First-principles data

When a (010)-oriented Sr₃SiCl₂ surface in Immm, orthorhombic (13.2 Å film) is calculated with HISS, the calculated smallest direct gap is 0.733 eV.
When Y₂Ag₂MgGa₂ in C2/m, monoclinic is calculated with HSE06, the density of states within about 0.4 eV of the Fermi level is 0.453 states/eV per atom and the energy of mixing from Y2Ag2Ga3 and Y2Ag2Mg3 in the C2/m structure is -20.97 meV/atom.
We ran r²SCAN+rVV10 on Se_O in perovskite KTaO₃ (1 in 24) and found that its substitution energy is 6.3 eV.
When SnHgS2 in P-3m1 is calculated with LDA (remark: doubtful: it includes the strain energy of another functional's geometry), the energy of formation is -0.3 eV per atom.